[r2SCAN meta-GGA] InGaZnO4 in the amorphous state, In atom (bonded to 6 O; 3.85 Å from the defect) at an O vacancy (charge 0; the missing O was bonded to 2 Ga and 1 Zn; nearest metals Ga at 1.6 Å, Ga at 1.6 Å, Zn at 2.0 Å, Zn at 3.8 Å and In at 3.8 Å) (remark: such values missed their lab check, which had only other elements; a learned potential made the glass): ¹¹⁵In NQCC (C_Q) = -231 MHz, η (EFG) = 0.73